Computed values

reaction Ru(CH2CHCH2)2(cod)* + O* → Ru(CH2CHCH2)(CH2CHCH)(cod)* + OH* on Ru(0001), cod: 1,5-cyclooctadiene
functional: RPBE//rev-vdW-DF2
remark: a lower path, on which other bonds change too, may exist
energy barrier measured from the isolated adsorbed reactants: 1.25 eV